C on Mg's site in MgZn7Se8 [F-43m] (an ordered alloy, in the growth that favours it most, with chemical potentials relative to the elements of 0 eV for C and -2.91 eV for Mg) was studied in r2SCAN with HSE06 band edges (remark: not checked against measurements), where its formation energy (charge +2, Fermi level at VBM) equals 2.69 eV, its formation energy (charge +1, Fermi level at VBM) equals 3.54 eV, its formation energy (charge 0, Fermi level at VBM) equals 4.91 eV and its defect formation enthalpy with the Fermi energy at midgap equals 4.79 eV.